- orthorhombic LiPd3H4 [Pbam], (0 0 1) slab: r2SCAN surface formation energy 0.96 J m⁻²
- BeTiO3 [R-3]: r²SCANh calculated smallest valence-to-conduction band separation at the same k-point 4.62 eV, ρ 3.65 g/cm3, energy relative to the most stable decomposition products 247 meV per atom
- rhombohedral Ti3SbB3O13 [R3]: r2SCAN incompressibility 149 GPa
- tetragonal CoNi [I41/amd], (1 1 2) slab: r2SCAN surface formation energy 2.26 J m⁻²